[r2SCAN+rVV10] tetragonal Hf₀.₅Zr₀.₅O₂ (P42/nmc) doped with nitrogen on 3.12% of the anion sites, charge-balanced by oxygen vacancies on 1.56% of the O sites, 0 GPa, Hf₁₆Zr₁₆O₆₁N₂ quasirandom supercell, single configuration (remark: not checked against measurements): shortest edge of the pseudocubic cell = 5.070 Å, middle edge of the pseudocubic cell = 5.075 Å, longest edge of the pseudocubic cell = 5.168 Å
[r2SCAN meta-GGA] antipolar orthorhombic (Pbca) HfO2 with Zr on 75% of the cation sites, with the dopants filling adjacent cation planes in turn, normal to the polar phase's c axis, unstrained Zr₂₄Hf₈O₆₄ supercell: shortest edge of the pseudocubic cell = 5.035 Å, middle edge of the pseudocubic cell = 5.089 Å, longest edge of the pseudocubic cell = 5.259 Å
[GGA-PBEsol] antipolar orthorhombic Pbca Hf₀.₅Zr₀.₅O₂ with a titanium cation fraction of 9.38%, 0 GPa, Zr₁₅Hf₁₄Ti₃O₆₄ quasirandom supercell, single configuration (remark: not checked against measurements): shortest edge of the pseudocubic cell = 4.977 Å, middle edge of the pseudocubic cell = 5.037 Å, longest edge of the pseudocubic cell = 5.208 Å
[GGA-PBEsol] Y-doped polar orthorhombic ZrO₂ (Pca2₁) with Y on 6.25% of cation sites and charge-compensating vacancies on 1.56% of O sites, epitaxially strained to the (001) plane of the polar phase at -2% biaxial strain, in its own lowest-energy orientation, single Zr₃₀Y₂O₆₃ SQS (remark: not checked against measurements): shortest edge of the pseudocubic cell = 4.964 Å, middle edge of the pseudocubic cell = 5.160 Å, longest edge of the pseudocubic cell = 5.290 Å
[GGA-PBEsol] monoclinic (P21/c) ZrO2 with B on 6.25% of the cation sites and compensating vacancies on 1.56% of the O sites, stress-free, one quasi-random Zr30B2O63 cell (remark: not checked against measurements): shortest edge of the pseudocubic cell = 5.133 Å, middle edge of the pseudocubic cell = 5.170 Å, longest edge of the pseudocubic cell = 5.325 Å
[r2SCAN+rVV10] nonpolar orthorhombic Pbcn polymorph of HfO₂ at an Al cation fraction of 12.5% and a compensating O-vacancy site fraction of 3.12%, 0 GPa, Hf₂₈Al₄O₆₂ quasirandom supercell, single configuration (remark: not checked against measurements): shortest edge of the pseudocubic cell = 4.878 Å, middle edge of the pseudocubic cell = 5.158 Å, longest edge of the pseudocubic cell = 5.611 Å
[HSE06 hybrid DFT] Si-doped t-HfO₂ (P42/nmc, 9.38% Si on cation sites), 0 GPa, Hf₂₉Si₃O₆₄ quasirandom supercell, single configuration (remark: not checked against measurements; the tetragonal cell is distorted, and is tetragonal only on average): shortest edge of the pseudocubic cell = 5.021 Å, middle edge of the pseudocubic cell = 5.028 Å, longest edge of the pseudocubic cell = 5.237 Å
[DFT-LDA] dual cation-doped m-ZrO₂ (P21/c) with Al on 3.12% and Y on 3.12% of cation sites and charge-compensating vacancies on 1.56% of O sites, 0 GPa, Zr₃₀AlYO₆₃ quasirandom supercell, single configuration (remark: not checked against measurements): shortest edge of the pseudocubic cell = 5.095 Å, middle edge of the pseudocubic cell = 5.171 Å, longest edge of the pseudocubic cell = 5.231 Å
[HSE06 hybrid DFT] vacancy-compensated Ca-doped HfO₂ (monoclinic, P21/c) with 6.25% Ca on cation sites and 3.12% vacancies on O sites, 0 GPa, Hf₃₀Ca₂O₆₂ quasirandom supercell, single configuration (remark: not checked against measurements): shortest edge of the pseudocubic cell = 5.150 Å, middle edge of the pseudocubic cell = 5.177 Å, longest edge of the pseudocubic cell = 5.320 Å
[DFT-LDA] antipolar Pbca-Hf₀.₅Zr₀.₅O₂ with 6.25% of the host cations replaced by lanthanum and 1.56% of the oxygen sites left vacant to compensate, epitaxially strained to the (001) plane of the polar phase at -1% biaxial strain, in its own lowest-energy orientation, single Hf₁₅Zr₁₅La₂O₆₃ SQS (remark: not checked against measurements): shortest edge of the pseudocubic cell = 4.972 Å, middle edge of the pseudocubic cell = 5.086 Å, longest edge of the pseudocubic cell = 5.173 Å
[GGA-PBEsol] tetragonal ZrO₂ (P42/nmc), lattice-matched to the polar phase's (101) plane under -2% biaxial strain, in its own preferred orientation by energy (remark: not checked against measurements): shortest edge of the pseudocubic cell = 4.950 Å, middle edge of the pseudocubic cell = 5.093 Å, longest edge of the pseudocubic cell = 5.191 Å
[GGA-PBEsol] monoclinic (P21/c) Hf0.5Zr0.5O2 with La on 6.25% of the cation sites, Si on 3.12% of the cation sites and compensating vacancies on 1.56% of the O sites, stress-free, one quasi-random Zr15Hf14La2SiO63 cell (remark: not checked against measurements): shortest edge of the pseudocubic cell = 5.167 Å, middle edge of the pseudocubic cell = 5.214 Å, longest edge of the pseudocubic cell = 5.327 Å
[GGA-PBEsol] vacancy-compensated Ga-doped ZrO₂ (monoclinic, P21/c) with 12.5% Ga on cation sites and 3.12% vacancies on O sites, epitaxially strained to the (001) plane of the polar phase at -2% biaxial strain, in its own lowest-energy orientation, single Zr₂₈Ga₄O₆₂ SQS (remark: not checked against measurements): shortest edge of the pseudocubic cell = 4.936 Å, middle edge of the pseudocubic cell = 5.144 Å, longest edge of the pseudocubic cell = 5.316 Å
[GGA-PBEsol] antipolar Pbca-Hf₀.₅Zr₀.₅O₂ with 18.8% of the host cations replaced by iron and 4.69% of the oxygen sites left vacant to compensate, 0 GPa, Hf₁₃Zr₁₃Fe₆O₆₁ quasirandom supercell, single configuration (remark: not checked against measurements): shortest edge of the pseudocubic cell = 4.989 Å, middle edge of the pseudocubic cell = 5.047 Å, longest edge of the pseudocubic cell = 5.196 Å
[DFT-LDA] (Y, Nb) co-doped monoclinic HfO₂ (P21/c) with 3.12% Y and 3.12% Nb on the cation sites, 0 GPa, Hf₃₀YNbO₆₄ quasirandom supercell, single configuration (remark: not checked against measurements): shortest edge of the pseudocubic cell = 5.053 Å, middle edge of the pseudocubic cell = 5.147 Å, longest edge of the pseudocubic cell = 5.215 Å
[r2SCAN meta-GGA] Ce-doped t-HfO₂ (P42/nmc, 6.25% Ce on cation sites), 0 GPa, Hf₃₀Ce₂O₆₄ quasirandom supercell, single configuration: shortest edge of the pseudocubic cell = 5.081 Å, middle edge of the pseudocubic cell = 5.084 Å, longest edge of the pseudocubic cell = 5.220 Å